Computed values

Compound  Symmetry  System  Functional  Remark  Result
C$_{7}$H$_{5}$NO$_{5}$  P$\bar{1}$  -1.6% (100) biaxial strain  r²SCAN+rVV10  -  total energy per atom referenced to zero strain 0.426 meV/atom; ⟨σ$_{∥}$⟩ (tension positive) -0.493 GPa
Cd$_{5}$Zn$_{2}$Se$_{2}$Te$_{5}$  R3m  ε_[0001] = +2.4%, uniaxial  DFT (PBEsol)  -  total energy per atom referenced to zero strain 3.178 meV/atom; uniaxial stress (+ tensile, − compressive) 1.480 GPa
C18H14N2S4  P21/c  +1% biaxial strain in the (100) plane  r²SCAN+D4  -  total energy per atom referenced to zero strain 0.145 meV/atom; ⟨σ$_{∥}$⟩ (tension positive) 0.198 GPa
ordered Sn$_{0.5}$Ge$_{0.5}$Se  C2/m  ε_[0001] = +2%, uniaxial  r2SCAN meta-GGA  -  total energy per atom referenced to zero strain 1.972 meV/atom; uniaxial stress (+ tensile, − compressive) 1.363 GPa
thallium vanadium fluoride (TlVF$_{8}$)  Amm2  ε_[001] = -1%, uniaxial  r2SCAN meta-GGA  -  total energy per atom referenced to zero strain 0.161 meV/atom; uniaxial stress (+ tensile, − compressive) -0.242 GPa
W-Rh-Al compound WRh$_{2}$Al  P4/mmm  -1% (100) biaxial strain  SCAN  doubtful: the differences between the cells may be largely numerical noise or rounding  total energy per atom referenced to zero strain 7.064 meV/atom
trititanium aluminide (Ti$_{3}$Al)  P6$_{3}$/mmc  +1% biaxial strain in (11$\bar{2}$0), no Poisson relaxation  DFT (PBEsol)  -  total energy per atom referenced to zero strain 2.848 meV/atom; ⟨σ$_{∥}$⟩ (tension positive) 2.782 GPa
indium gallium aluminum antimonide (In$_{2}$Ga$_{4}$AlSb$_{7}$)  R3m  +4.5% biaxial strain in (11$\bar{2}$0), no Poisson relaxation  PET-MAD-S 1.6 (machine-learned potential)  -  total energy per atom referenced to zero strain 39.49 meV/atom; ⟨σ$_{∥}$⟩ (tension positive) 4.212 GPa
hafnium vanadium oxide (HfV$_{3}$O$_{6}$)  R$\bar{3}$  -2.4% biaxial strain in (0001), no Poisson relaxation  PET-MAD-S 1.6 (machine-learned potential)  -  total energy per atom referenced to zero strain 14.65 meV/atom; ⟨σ$_{∥}$⟩ (tension positive) -8.227 GPa
zirconium titanium palladium silicide (ZrTiPd$_{2}$Si$_{4}$)  Pm  -1.5% (001) biaxial strain  PET-OMat-S (machine-learned potential)  -  total energy per atom referenced to zero strain 4.299 meV/atom; ⟨σ$_{∥}$⟩ (tension positive) -2.750 GPa
manganese disulfide (MnS$_{2}$)  P6$_{3}$mc  -3.6% biaxial strain in (0001), no Poisson relaxation  r²SCAN+rVV10  doubtful  total energy per atom referenced to zero strain 27.70 meV/atom
SnGe$_{4}$Si$_{7}$  Cm  -3% biaxial strain in (010), no Poisson relaxation  r2SCAN meta-GGA  -  total energy per atom referenced to zero strain 28.55 meV/atom; ⟨σ$_{∥}$⟩ (tension positive) -7.319 GPa